Computed values

SevenNet-l3i5 (machine-learned potential) run on Cu2AgNi3O6 (space group C2/m) (remark: doubtful: the cell is unstable against strain in DFT) finished: G_VRH = 35.19 GPa, VRH-averaged elastic modulus E = 97.24 GPa, polycrystalline Poisson's ratio ν (Hill average) = 0.382, longitudinal wave velocity of the polycrystalline aggregate = 5.243 km s⁻¹, polycrystalline shear wave velocity = 2.295 km s⁻¹, θ_D from elastic constants = 352.3 K
LDA run on ordered ScSb0.2P0.8 (space group #71), at the lattice parameters of Y5SbP4 finished: calculated energy band gap = 0.00 eV
r2SCAN+D3(BJ) run on Hf1 Sn2 Te6 (space group #164), -1% equibiaxial strain in (0001) (remark: without LO-TO splitting) finished: highest Γ-point phonon frequency = 195 1/cm
PBEsol run on Cu6InSn (space group Fm-3m) finished: lowest q = 0 optical phonon frequency ν_opt (minus sign if imaginary) = 75.90 1/cm, electron-phonon coupling strength λ = 0.291, mean free path l_e of conduction electrons at room temperature = 15.29 nm
HSE06 run on Ba1 Cs1 H6 Ir1 (space group #216) finished: calculated energy band gap = 4.13 eV
HSE06 run on Bi1 Rh4 Sb3 Zr4 (space group #215) finished: calculated energy band gap = 1.49 eV
MACE-MPA-0 (machine-learned potential) run on In1 Ni2 Pd1 Sb1 (space group #156), at a pressure of 2.5 GPa (remark: without LO-TO splitting) finished: highest Γ-point phonon frequency = 250 1/cm
HSE06 run on Mo2IrNi (space group Pmmm) finished: electronic DOS in a window of about ±0.2 eV centered on the Fermi energy = 0.466 states/eV per atom, average v_F = 5.481 10⁵ m/s
HSE06 run on Cu2 In1 La1 O4 (space group #164), at the lattice parameters of LaYCu2O4 finished: avg. NN distance r_NN = 1.964 Å, average nearest-neighbor distance at the 6-coordinate In site = 2.311 Å
vdW-DF3-opt1 run on Ni1 Pd1 Sn1 (space group #139) finished: calculated energy band gap = 0.00 eV
PBEsol run on C1 Ge3 Si6 Sn2 (space group #5) (remark: without LO-TO splitting) finished: highest Γ-point phonon frequency = 664 1/cm
DSH run on S5 Se1 Sn3 (space group #146), under uniaxial strain of -1.5% in the [11-20] direction finished: calculated energy band gap = 2.33 eV
rVV10 run on Mo1 N1 W1 (space group #10) finished: electronic DOS in a window of about ±0.2 eV centered on the Fermi energy = 0.565 states/eV per atom
B3LYP run on In1 N3 Sc2 (space group #139), +2.25% equibiaxial strain in (001) finished: calculated energy band gap = 2.11 eV
HSE06 run on Ru1 V3 (space group #223) (remark: doubtful: the average over energy may be far from the value at the Fermi level itself, and can even change the other way) finished: electronic DOS in a window of about ±0.2 eV centered on the Fermi energy = 0.577 states/eV per atom
PBEsol run on Be4 Ga1 Ir1 (space group #216) (remark: without LO-TO splitting) finished: highest Γ-point phonon frequency = 791 1/cm
PET-OMat-S (machine-learned potential) run on Ni1 Pd1 Si4 (space group #166) (remark: doubtful: it relaxed to a cell whose proportions differ from the given one's by over 8%) finished: V/N = 14.8 Å³ per atom
r2SCAN run on Be1 Te2 Zn1 (space group #31), under uniaxial strain of +1.2% in the [001] direction finished: static dielectric constant ε_0 = 9.5
revTPSS run on Al2SiO (space group I-42d) finished: electronic DOS in a window of about ±0.2 eV centered on the Fermi energy = 0.071 states/eV per atom
AM05 run on Hf1 Si6 Ti2 (space group #21) finished: V/N = 14.4 Å³ per atom
PBEsol run on Cd1 Mg2 Se5 Zn2 (space group #119) finished: E_f = -0.85 eV per atom
r2SCAN run on Ba1 Cd1 O1 Se1 (space group #186), +1.5% equibiaxial strain in (0001) finished: total energy per atom referenced to zero strain = 3.377 meV per atom, mean in-plane normal stress in the tension-positive convention = 1.399 GPa
r2SCAN run on Al3 As2 B1 P2 (space group #25) finished: theoretical density = 3.260 g/cm³, avg. NN distance r_NN = 2.294 Å, lattice constant a = 3.746 Å, lattice constant b = 3.764 Å, cell length c = 10.97 Å, average nearest-neighbor distance at the 4-coordinate B site = 2.178 Å
HSE06 run on Al1 N1 Ta1 Ti1 (space group #187) finished: V/N = 13.3 Å³ per atom
r2SCAN+D3(BJ) run on δ-GaSe (space group #186), under uniaxial strain of -1% in the [11-20] direction (remark: without LO-TO splitting) finished: highest Γ-point phonon frequency = 312 1/cm; vs measured: unstrained GaSe (ε, P-6m2): highest zone-centre phonon 308 cm⁻¹ (298 K, A1' mode, Raman)
HSE06 run on ZrAg2In4 (space group P4/mmm) finished: calculated energy band gap = 0.00 eV
r2SCAN run on TaNbW6 (space group P4/mmm) finished: ab-plane electron-phonon resistivity at room temperature = 5.144 μΩ·cm, c-axis ρ_e-ph at room temperature = 4.988 μΩ·cm, electron-phonon coupling strength λ = 0.206, mean free path l_e of conduction electrons at room temperature = 20.90 nm
PBEsol run on Cs2 O2 Pd1 (space group #36) finished: m_e* = 1.08 m₀
SCAN+rVV10 run on Na2BaSrSb2 (space group P-4m2) finished: E_f = -0.88 eV per atom
r2SCAN+D3(BJ)-ATM run on Ti4 Zn1 (space group #139), -1.2% equibiaxial strain in (100) finished: electronic DOS in a window of about ±0.2 eV centered on the Fermi energy = 1.216 states/eV per atom, total energy per atom referenced to zero strain = 3.196 meV per atom, mean in-plane normal stress in the tension-positive convention = -2.377 GPa
PBEsol+U run on Cd5 Mg1 Se4 Te2 (space group #156) finished: calculated lowest direct band-gap energy E_dir = 0.207 eV
r2SCAN+SOC run on VRu2Zn (space group P4/mmm) finished: V/N = 13.3 Å³ per atom